{"formula": "ordered In0.5Al0.5N", "sg": "I-42d, tetragonal", "case": "uniaxial strain ε = -1.5% along [001]", "xc": "BEEF-vdW", "average volume per atom [Å³ per atom]": 13.1}
{"formula": "CuSnAsTe", "sg": "R3m", "xc": "PET-OMAD-S (machine-learned potential)", "lowest zone-centre optic mode frequency (negative when imaginary) [cm-1]": 32.01}
{"formula": "Co2Ni3Ru3", "sg": "Immm, orthorhombic", "xc": "r2SCAN", "average volume per atom [Å³ per atom]": 11.8}
{"formula": "MnAlSn", "sg": "Pnma, orthorhombic", "case": "(001) in-plane biaxial strain of +0.8%", "xc": "r2SCAN", "lowest zone-centre optic mode frequency (negative when imaginary) [cm-1]": 98.44}